Simulation summary

Q: What does r2SCAN+rVV10 give for monoclinic YBC [C2/m, no. 12]?
A: The calculated density is 4.46 g/cm3, the cohesive energy (E_coh) is 6.71 eV per atom and the density of states at the Fermi level is 0.205 per eV per atom.

Task: estimate the DFT-r2SCAN result for tetragonal CALYO (CaYAlO₄) [I4mm, no. 107].
Answer: calculated density 4.68 g/cm3 and energy relative to the most stable decomposition products 16 meV/atom

Task: estimate the r2SCAN+rVV10 result for Na3PO2S2 [Fmm2].
Answer: calculated density 2.30 g/cm3, energy relative to the most stable decomposition products 50 meV/atom and cohesive energy (E_coh) 4.05 eV per atom

Q: What does DFT-r2SCAN give for tetragonal Zr₃Cd [P4/mmm, no. 123] (non-spin-polarized)?
A: The calculated density is 7.10 g/cm3 and the density of states at the Fermi level is 0.915 per eV per atom.

Q: What does r2SCAN+D4 give for monoclinic Cu₄SI₂ [P2₁, no. 4]?
A: The calculated density is 5.87 g/cm3 and the energy relative to the most stable decomposition products is 39 meV/atom.

Task: estimate the r2SCAN+rVV10 result for monoclinic thallium tetrachlorozincate (Tl₂ZnCl₄) [P2₁/c, no. 14].
Answer: calculated density 5.27 g/cm3, energy relative to the most stable decomposition products -1 meV/atom and cohesive energy (E_coh) 3.00 eV per atom

Task: estimate the DFT-PBE result for cubic Hf₂RuPd [Fm3̄m, no. 225].
Answer: calculated density 13.16 g/cm3, energy relative to the most stable decomposition products 69 meV/atom, cohesive energy (E_coh) 6.47 eV per atom and density of states at the Fermi level 0.76 per eV per atom

Q: What does DFT-r2SCAN give for SnF2 [C2/c]?
A: The calculated density is 4.90 g/cm3, the energy relative to the most stable decomposition products is -22 meV/atom and the cohesive energy (E_coh) is 4.05 eV per atom.
Measurements on SnF2 (monoclinic, C2/c) find a density of 4.85 g/cm³.

Task: estimate the r2SCAN+rVV10 result for tetragonal Ac₂PdSb₂Te₂ [P4mm, no. 99].
Answer: calculated density 8.20 g/cm3, energy relative to the most stable decomposition products 54 meV/atom, cohesive energy (E_coh) 4.57 eV per atom and density of states at the Fermi level 0.32 per eV per atom

Task: estimate the DFT-r2SCAN result for orthorhombic ordered Zr₀.₅Ti₀.₅O₂ [Pnc2, no. 30].
Answer: calculated density 4.95 g/cm3, energy relative to the most stable decomposition products 35 meV/atom and cohesive energy (E_coh) 7.12 eV per atom
Experimentally, Zr0.5Ti0.5O2 (orthorhombic, Pbcn) has a density of 5.15 g/cm³ (theoretical density from unit cell).

Task: estimate the r2SCAN+rVV10 result for orthorhombic Ra₂Ca₂Hg [Immm, no. 71].
Answer: calculated density 5.27 g/cm3 and cohesive energy (E_coh) 1.87 eV per atom

Q: What does DFT-r2SCAN give for orthorhombic TlNbWO₆ [Ima2, no. 46]?
A: The calculated density is 6.73 g/cm3, the energy relative to the most stable decomposition products is -21 meV/atom and the cohesive energy (E_coh) is 6.09 eV per atom.